First-principles data

At the HSE06 hybrid DFT level, the magnesium-vacancy pair (Mg(Ga)–v(As)) in zinc-blende GaAs (space group F-43m) (charge +1, spin 1/2, about C3v symmetry, nucleus: Ga with 4 As at 2.45 to 2.46 Å, 7.8 Å from the atom with the most spin, mean of 6 alike) (remark: this charge is never the stable one; not fully relaxed) shows a net spin on the atom (in its Voronoi cell) of 0.002 electrons, a net s spin on the atom (in its PAW sphere) of 0.001 electrons and a net p spin on the atom (in its PAW sphere) of 0.001 electrons.
At the DD-PBE0 on HSE06 geometries level, a vanadium-on-silicon substitution paired with a hydrogen interstitial in 4H-SiC (4H polytype, charge -1, spin 1/2, on the hexagonal site of Si, about Cs symmetry, nucleus: Si with 4 C at 1.85 to 1.89 Å, 3.09 Å from the atom with the most spin, mean of 2 alike) (remark: a mean over unlike nuclei or directions) shows a net spin on the atom (in its Voronoi cell) of 0.005 electrons.
At the r2SCAN on HSE06 geometries level, Al on Hf's site next to Y on Hf's site in monoclinic HfO2 (space group P21/c) (charge -1, spin 1/2, about C1 symmetry, nucleus: Hf with 7 O at 2.02 to 2.31 Å, 2.14 Å from the atom with the most spin) (remark: this charge is never the stable one) shows a net spin on the atom (in its Voronoi cell) of -0.015 electrons.
At the r2SCAN on HSE06 geometries level, the gallium-nitrogen pair (Ga(Hf)–N(O)) in ordered Hf0.5Zr0.5O2 (space group Pc) (polar orthorhombic phase, Hf and Zr in alternate (001) planes, charge +1, spin 1/2, on the O site with 2 Hf and 1 Zr at a mean 2.11 Å, about C1 symmetry, nucleus: Hf with 7 O at 2.08 to 2.30 Å, 3.07 Å from the atom with the most spin) shows a net spin on the atom (in its Voronoi cell) of 0.008 electrons.
According to HSE06 hybrid DFT, a mercury-on-tin substitution (Hg(Sn)) in rutile SnO2 (charge +1, spin 1/2, about C2h symmetry, nucleus: Sn with 6 O at 2.05 to 2.11 Å, 3.65 Å from the atom with the most spin, mean of 4 alike) has a net spin on the atom (in its Voronoi cell) of 0.000 electrons and a net d spin on the atom (in its PAW sphere) of 0.001 electrons.
According to r2SCAN on HSE06 geometries, the carbon-nitrogen pair (C(O)–N(O)) in m-ZrO2 (charge +2, spin 1/2, on the O site with 3 Zr at a mean 2.09 Å and the O site with 3 Zr at a mean 2.09 Å, about C1 symmetry, nucleus: C with 1 N at 1.23 Å and 2 Zr at 2.29 to 2.41 Å, part of the defect and with the most spin) has a net spin on the atom (in its Voronoi cell) of 0.373 electrons.
At the DD-PBE0 on HSE06 geometries level, the hafnium-fluorine pair (Hf(In)–F(i)) in cubic In2O3 (charge +1, spin 1/2, on the In site with 6 O at a mean 2.19 Å, about C1 symmetry, nucleus: In with 6 O at 2.11 to 2.34 Å, 2.34 Å from the atom with the most spin) (remark: a lower, rearranged state exists) shows a net spin on the atom (in its Voronoi cell) of -0.003 electrons.
At the PBEsol on HSE06 geometries level, the germanium-nitrogen pair (Ge(Y)–N(O)) in bixbyite Y2O3 (charge +3, spin 1/2, on the Y site with 6 O at a mean 2.28 Å, about C1 symmetry, nucleus: Y with 6 O at 2.20 to 2.42 Å, 3.27 Å from the atom with the most spin) shows a net spin on the atom (in its Voronoi cell) of 0.007 electrons.